First-principles data

crystal & symmetry & case & method & remark & result \\
\hline
(010) orthorhombic SrSiO$_3$ surface & Pna2$_1$, no. 33 & 22.5-Å-thick slab & hybrid DFT (HSE06) & - & surface energy 0.60 J/m2 \\
(11$\bar{2}$0) rhombohedral NiF$_3$ surface & R$\bar{3}$, no. 148 & 4.8-Å-thick slab & HISS & doubtful: the result may owe much to the strain of another method's geometry & calculated band gap 3.82 eV \\
hexagonal Mg$_2$RuSn & P6$_3$/mmc, no. 194 & neutral Sn on the Mg site, cell size N$_{atoms}$ = 32 & DFT (r2SCAN) & doubtful: the average over energy may be far from the value at the Fermi level itself, and can even change the other way & density of states within about 0.4 eV of the Fermi level 0.542 states/eV per atom \\
orthorhombic GaAlNP & Pmn2$_1$, no. 31 & Mn-for-Al substitution, 12.5% Mn substitution & DFT (r2SCAN) & - & lattice constant a 3.418 Å; lattice constant b 6.240 Å; lattice constant c 5.675 Å; mean distance from the doped site to its nearest neighbour 2.003 Å; change in volume per atom -0.716 % \\
monoclinic CoRhTe$_2$Br$_2$ & Pm, no. 6 & - & HISS & - & hole mass (harmonic mean over directions) 0.810 m_e \\
(010) orthorhombic AgInTiS$_3$ surface & Cmcm, no. 63 & 15.1-Å-thick slab & HISS & - & calculated band gap 0.57 eV \\
Ir8Cu & I4/mmm & (100) surface, 16.2 Å film & DFT-PBEsol & - & work function 5.01 eV \\
Zn3TeSe2 & I212121 & - & mBJ & - & median energy of the optical transitions 5.062 eV \\
monoclinic CsVP$_2$S$_7$ & C2, no. 5 & neutral missing S atom (site 2 of 4), 33-atom cell, chemical potentials of the pure elements & DFT-PBEsol & - & defect formation energy 1.08 eV \\
Ti$_6$Bi$_2$N & - & (0001) slab, ca. 14 Å thick, in the ordered crystal's own setting & MGGAC & - & density of states within about 0.2 eV of the Fermi level 1.039 states/eV per atom \\
BaSe3 & Cmcm & (001) surface, 5.8 Å film & DFT-PBEsol & - & ionization energy 4.78 eV \\
cubic Cs$_2$KIrF$_6$ & Fm$\bar{3}$m, no. 225 & - & DFT (r2SCAN) & - & volume 18.8 Å³/atom \\
HgSb2S2Cl2 & C2/m & - & DFT-PBEsol & - & mean distance from S to its 3 nearest neighbours 2.604 Å \\
triclinic Ca$_3$Bi$_3$As$_2$PSeS$_2$ & P1, no. 1 & - & DFT-PBEsol & - & mean electron mass 0.52 m_e \\
orthorhombic Sr$_2$Au$_3$Zn$_4$Al & C222, no. 21 & - & DFT (r2SCAN) & doubtful: the k-mesh, or the interpolation on it, may be too coarse & lattice constant a 6.055 Å; lattice constant b 6.120 Å \\
tetragonal Ti$_5$B$_2$Se & I4/mcm, no. 140 & neutral Se on the Ti site (3-fold site), cell size N$_{atoms}$ = 32 & DFT-PBEsol & - & density of states within about 0.4 eV of the Fermi level 0.849 states/eV per atom \\